Simulation summary

MnPdNi6 (space group P4/mmm)
functional: DFT-PBEsol
crystal density: 9.560 g/cm³
average nearest-neighbor distance: 2.478 Å
a-axis lattice constant: 3.546 Å
unit-cell parameter c: 7.093 Å
Pd-site bond length averaged over the 12 nearest neighbours: 2.534 Å

ScCu₂ (space group P6/mmm), P = 3 GPa
functional: vdW-DF-cx
remark: without LO-TO splitting
top zone-centre optical mode: 261 cm-1